First-principles data

| Formula | System | Theory | Remark | Result |
|---|---|---|---|---|
| Si(100)-(2×1), with one Cl on each dimer atom | etch step (*Si)2(*SiCl)SiCl + MeOH(g) → (*Si)2(*SiCl)Si(OCH3) + HCl(g) (MeOH replacing Cl), 1.18 nm² cell | rev-vdW-DF2//r2SCAN+rVV10 | not checked against measurements | binding energy of the reactant to the surface (negative if bound) -0.18 eV; energy of reaction for infinitely separated reactants and products 0.05 eV; energy of the adsorbed products relative to the separated reactants 0.05 eV; energy required to desorb the volatile reaction product 0.00 eV |
| SiO2(101) surface (α-cristobalite) bearing 4.9 OH/nm² as single silanols | reaction O-H* + SiMe2(NMe2)2 → O-SiMe(NMe2)2* + CH4 (first ligand exchange), surface supercell of 1.63 nm² | HSE06-D3(BJ)//r2SCAN+rVV10 | not checked against measurements | binding energy before reaction (negative if bound) -0.99 eV; E_rxn (separated products vs. separated reactants) -1.96 eV; E_rxn at the most stable site found (separated products vs. separated reactants) -2.09 eV; reaction energy ΔE, separated reactants → adsorbed products (before desorption) -2.14 eV; E_des (product) 0.18 eV |